Calculated properties

Cs2Sn2Br5Cl in No. 26; rev-vdW-DF2 (remark: doubtful: the cell and its end members may not have kept one structure); alloy formation enthalpy from the Pnma parent compounds CsSnBr3 and CsSnCl3: 4.006 meV atom⁻¹
Cs4Sn4BrCl11 in No. 6; PET-OMAD-S+D3(BJ) (machine-learned potential) (remark: doubtful: the cell and its end members may not have kept one structure); alloy formation enthalpy from the Pnma parent compounds CsSnBr3 and CsSnCl3: -0.794 meV atom⁻¹
Cs4Sn4Br5Cl7 in No. 6; PET-OMAD-S+D3(BJ) (machine-learned potential) (remark: doubtful: the cell and its end members may not have kept one structure); alloy formation enthalpy from the Pnma parent compounds CsSnBr3 and CsSnCl3: 5.458 meV atom⁻¹